Compound, Symmetry, System, Functional, Remark, Result
the aqueous equilibrium [Zn(H2O)6]²⁺ + C5H7O2⁻ ⇌ [Zn(C5H7O2)(H2O)4]⁺ + 2 H2O, -, "ligand, in any protonation state: acetylacetonate", ωB97M-V/SMD//B3LYP-D4 with 12 explicit outer waters plus a DLPNO-CCSD(T) correction found without them, the same calculation in ωB97M-V/SMD missed its lab check; the method's mean absolute error on like measurements is 2.3 log units, log K for binding at 25 °C 8.8
Ti_W in free-standing monolayer 2H-WS2, -, -, r2SCAN+rVV10, "a lower bound, as the guest's own compounds aren't counted; not checked against measurements", "W-rich formation energy for charge state q = 0, with titanium supplied from its hcp metal -0.48 eV; S-rich formation energy for charge state q = 0, with titanium supplied from its hcp metal -3.03 eV"
α-cristobalite SiO2(101) with 4.9 single silanols per nm², -, "etch step (*O)2TiF2 + HF(g) + H2O(g) → (*O)TiF3 + *OH + H2O(g) (HF breaking the Ti-O back bond, with H2O as the proton's relay; once the site has reacted with 1 HF; Ti in place of the reacting Si atom; the site also has a dative bond to *OH), 1.63 nm² cell", rev-vdW-DF2//r2SCAN+rVV10, not checked against measurements, simultaneous adsorption energy of both reactant molecules (below zero when bound) -1.26 eV; energy of reaction for infinitely separated reactants and products -0.39 eV; energy of the adsorbed products relative to the separated reactants -0.83 eV; energy required to desorb the volatile reaction product 0.45 eV
Ir2SrB2, "Fddd, #70", "r2SCAN structure, axes a < b < c", r2SCAN + SOC, -, Sharvin conductance per unit area through the (111) plane 0.176 ×10¹⁵ S/m²
mono-H-terminated Si(100)-(2×1) (one H bonded to each dimer atom), -, "etch step H2O2(g) → H2O (near the surface, with no covalent bond to it) + O (on its neighbour Si and the site's own Si), with the surface's Si-Si (the named bond) parted (the first reaction of H2O2 near the Si-Si back bond of (*Si)2(*SiH)SiF), 1.18 nm² cell", transition-state theory on HSE06-D3(BJ)//r2SCAN+rVV10, r2SCAN+rVV10 missed its lab check on barriers; another bond may react more easily, "common logarithm of the reaction frequency per free site in s⁻¹ at 25 °C, gas supplied at 1 Torr -9.0; common logarithm of the reaction frequency per free site in s⁻¹ at 250 °C, gas supplied at 1 Torr -4.4; common logarithm of the reaction frequency per free site in s⁻¹ at 600 °C, gas supplied at 1 Torr -1.7; log10 k_ads→TS (s⁻¹) at 25 °C, adsorbed state as reactant -3.6; log10 k_ads→TS (s⁻¹) at 250 °C, adsorbed state as reactant 3.1; log10 k_ads→TS (s⁻¹) at 600 °C, adsorbed state as reactant 6.7"
Ge-Si bond oxidation in an aqueous medium with HO2⁻ as the oxidant (SiGe represented by a GeH(GeH3)(SiH3)-SiH3 cluster), -, "3 further explicit waters, etchant at 1 mol/L, multistep oxidation", r2SCAN-D4/SMD//B3LYP-D4, this method missed its lab check, "relative Gibbs energy of the pre-reactive complex (25 °C, separated reactants as zero) 20.1 kJ mol⁻¹; activation free energy from the separated reactants to the first transition state (Si–O bond formation) at 25 °C 34.1 kJ mol⁻¹; G(INT1) − G(separated reactants) at 25 °C with the bond intact 7.9 kJ mol⁻¹; ΔG(INT2) vs. separated reactants (bond broken, site left vacant, 25 °C) 10.2 kJ mol⁻¹; Gibbs energy of the third transition state relative to the separated reactants (Ge-O forms and O-O breaks, 25 °C) 18.2 kJ/mol; ΔGPC relative to isolated reactants (T = 25 °C) -402.5 kJ mol⁻¹"
TiBr4 + H2O2 → Ti(OOH)Br3 + HBr (gas-phase protonolysis), -, -, PBE0-D3(BJ)//ωB97X-D3(BJ), the same calculation in ωB97M-V missed its lab check on transition metals' reaction enthalpies, ΔrH(298 K) -2.9 kJ mol⁻¹
"GeH(SiH3)2-H + OH⁻ (aqueous Ge-H cleavage, SiGe cluster model)", -, "3 further explicit waters, etchant at 1 mol/L, direct path with no adduct", ωB97M-V/SMD//B3LYP-D4, this method missed its lab check, "E_elec(RC) rel. to isolated reactants -22.4 kJ mol⁻¹; electronic energy of the transition state relative to the separated reactants (Ge-O forms, Ge-H breaks and H transfer) 79.7 kJ/mol; electronic energy change from the isolated reactants to the product complex -3.8 kJ mol⁻¹"